DFT results

We ran DFT-r2SCAN on MgCdCu3Si (magnesium cadmium copper silicide) in P63mc, hexagonal and found that its energy of mixing from Mg2Cu3Si and Cd2Cu3Si in the P63/mmc structure is -11.16 meV/atom.
When MgCd3Cu6Si2 (magnesium cadmium copper silicide) in P3m1, trigonal is calculated with DFT-PBEsol, the energy of mixing from Mg2Cu3Si and Cd2Cu3Si in the P63/mmc structure is -8.666 meV/atom.